| Crystal | Space group | Case | Theory | Remark | Result |
|---|---|---|---|---|---|
| hydroxylated wurtzite ZnO(0001), with 5.6 bridging OH per nm² | - | Cl atom (in ClF2; bonded to 2 F, and to O of the surface) of reacted ClF3 (split into ClF2 (on O and Zn) and F (on Zn)), coverage 0.92 per nm² | r²SCAN ΔSCF on r²SCAN+rVV10 geometries | its lab check passed, but had no case like this; the slab has an unscreened polarization field; the slab's own field lowers the top's lines by roughly 0.2 eV against the substrate's; other products may be lower; less sure, as electrons probably drifted into a level that the hole pulls down | Cl 2p3/2 binding energy (referenced to the vacuum level of the adsorbate-free surface, calibrated to one measured line) 206.56 eV |
| alpha-quartz SiO2 | P3221 | Al on Si's site next to Ga on Si's site, charge -1, spin 1/2, about C1 symmetry, nucleus: Si with 4 O at 1.58 to 1.62 Å, 3.4 Å from the atom with the most spin | r²SCAN on HSE06 geometries | the isotropic part lacks core polarization | ²⁹Si isotropic hyperfine coupling constant 1.64 MHz; anisotropic HF interaction constant b for ²⁹Si (defined by A∥ = a + 2b) -0.37 MHz |
| Al(CH2CHCH2)(C2H5)(a) → Al(CH2CHCH2)(a) + C2H5(a) at the Al-terminated Ni2Al3(10-11) surface | - | - | RPBE//rev-vdW-DF2 | the saddle has no imaginary mode on a rigid slab; the barrier may be too low, as DFT didn't follow the whole path | activation barrier relative to the adsorbed reactant 0.75 eV |
| decomposition of SiHI* into SiI* and H* over Si/Ti-terminated TiSi2(131) in the C54 phase (lattice constants ordered a < b < c) | - | - | optB88-vdW//rev-vdW-DF2 | not checked against measurements | energy change of the surface reaction, each species adsorbed on its own -0.04 eV |
| InP (space group F-43m) doped with 6.1×10²⁰ cm⁻³ Sc occupying 3.12% of the In sublattice | - | non-SOC calculation, ordered array of charge-neutral dopants, undoped r2SCAN+rVV10 cell parameters | r2SCAN | not checked against measurements | number of free carriers per dopant atom in the host bands 0.00 |
| an extra Ga atom in amorphous Ga2O3 | - | charge +3, Fermi level at mid-gap, mean over cells' lowest sites | r²SCAN+rVV10 on r²SCAN geometries | not checked against measurements; a learned potential made the glass | solution energy with respect to elemental bulk Ga -3.06 eV; solution energy relative to an isolated Ga atom -6.09 eV |
| ferroelectric orthorhombic HfO2 | - | defect pair of a substitutional Y impurity at the Hf site and a substitutional Sr impurity at the Hf site (YHf–SrHf), most stable geometry for each charge state | r2SCAN | not checked against measurements | minimum eigenvalue of the elastic dipole tensor P(q = -1), electron chemical potential at the VBM (positive for a defect that expands the host) 23.5 eV; intermediate principal value of the force dipole tensor (elastic dipole, positive for dilation of the crystal) in the -1 charge state, EF at the valence band top 28.3 eV; P1 in the -1 charge state for EF = Ev (elastic dipole principal values ordered P1 ≥ P2 ≥ P3, positive for dilatation of the crystal) 33.7 eV |
| rhombohedral Bi2Te3 | - | substitutional Pb impurity at the Bi site (PbBi) | DD-RSH-CAM | this method missed its lab check | maximum stable charge state 0.00 e; lowest thermodynamically stable charge state -1 e |